With a mean-field microkinetic model on r2SCAN+rVV10//rev-vdW-DF2 (worse than guessing on published processes), we obtain for thermal atomic layer deposition of Ir on Ir(211) from Ir(CH$_{2}$CHCH$_{2}$)$_{3}$ and H$_{2}$, with Ir(CH$_{2}$CHCH$_{2}$)$_{3}$ dosed first (doses: 10 Pa for 2 s then 100 Pa for 10 s, with 5 s purges) (remark: this model missed its lab check; every site acts as a step edge in the model; the precursor already loosens a ligand as it lands; the model has no sink for the precursor's carbon, so any that stays limits growth; unlimited, CVD-like growth from an endless supply of gas, with solid C favoured) a net GPC (Ir, 100 °C) of 26 atoms/nm², a net GPC (Ir, 200 °C) of 5700 atoms/nm² and a net GPC (Ir, 400 °C) of 34 atoms/nm².